Calculated properties

Crystal  Space group  System  Method  Remark  Energy of formation [eV]
spinel CoCr$_2$O$_4$  -  V$_\text{O}^{×}$, 28-atom supercell, referenced to the pure elements  PBEsol  -  5.0
B2PAs  P-4m2  neutral B vacancy, 32-atom cell, from the pure elements  SCAN  doubtful: it includes the strain energy of another functional's geometry  3.4
Au$_3$AgIn  #156  V$_\text{Ag}^{×}$, 30-atom supercell, referenced to the pure elements  PET-OMAD-S (machine-learned potential)  -  0.7
tetrarooseveltite (BiAsO$_4$)  -  V$_\text{Bi}^{×}$, 24-atom supercell, referenced to the pure elements  SevenNet-l3i5+D3(BJ) (machine-learned potential)  -  8.1
TaNbSe$_2$Te$_2$  #187  Te$_\text{Se}^{×}$, 24-atom supercell, referenced to the pure elements  PET-OMat-S (machine-learned potential)  doubtful: it includes the strain energy of another functional's geometry  0.8
YB$_6$  #221  V$_\text{Y}^{×}$, 28-site supercell, μ_Y at the Y-rich limit  LDA  doubtful: it includes the strain energy of another functional's geometry  3.5
LaScAl$_2$O$_6$  #44  V$_\text{La}^{×}$, 40-atom supercell, referenced to the pure elements  PET-OMat-S (machine-learned potential)  -  12.1
Ta$_2$CN  #156  V$_\text{C}^{×}$, 36-atom supercell, referenced to the pure elements  r2SCAN+D3(BJ)  -  0.3